First-principles data

pristine Cu(100), ordered monolayer of the carboxylic acid C12H24O2 (R-COOH → RCOO* + ½ H2, R = undecyl), grafting density 4.51 molecules/nm², 2 per simulation cell; rev-vdW-DF2 (remark: not checked against measurements); energy change per molecule on reaction of the gas with the uncoated surface (negative if energy is released): -1.78 eV; reaction energy per unit area relative to the uncoated surface and gas-phase molecules (negative = favorable): -8.0 eV/nm²; surface work function prior to functionalisation: 4.81 eV
adsorbate-free monoclinic HfO₂(1̄11) surface, ordered monolayer of the amine C10H6F17N (R-NH2 → RNH2*, R = 1H,1H,2H,2H-perfluorodecyl), grafting density 2.29 molecules/nm², 1 per simulation cell; rev-vdW-DF2 (remark: not checked against measurements); energy change per molecule on reaction of the gas with the uncoated surface (negative if energy is released): -2.11 eV; reaction energy per unit area relative to the uncoated surface and gas-phase molecules (negative = favorable): -4.8 eV/nm²